First-principles data

Task: estimate the r2SCAN, from the optical spectrum result for Hf$_8$C$_3$N$_2$ (C2/m).
Answer: plasma energy of the free electrons 3.04 eV

Q: What does PBEsol, from the optical spectrum give for Sm$_3$NiSi$_2$ (Pnma) (wavelength: 633, thickness: 10)?
A: The plasma energy of the free electrons is 1.59 eV.

Task: estimate the r2SCAN+rVV10, from the optical spectrum result for Cu$_2$TeS$_2$ (C2/m).
Answer: plasma energy of the free electrons 3.87 eV

Task: estimate the r2SCAN+rVV10, from the optical spectrum result for ZrCu4In (F-43m).
Answer: plasma energy of the free electrons 3.82 eV